According to r2SCAN, wolframite-type ScTaO4 in P2/c (-1% uniaxial strain along [010]) has a longest Sc–neighbour distance in the first coordination sphere of 2.169 Å and a mean transverse strain ε_trans of 0.291 %.

According to HSE06, Hg1 Ti1 in P4/nmm, tetragonal (remark: doubtful) has a density of states within about 0.2 eV of the Fermi energy of 0.503 states/eV per atom and a mean Fermi speed of 4.180 10⁵ m/s.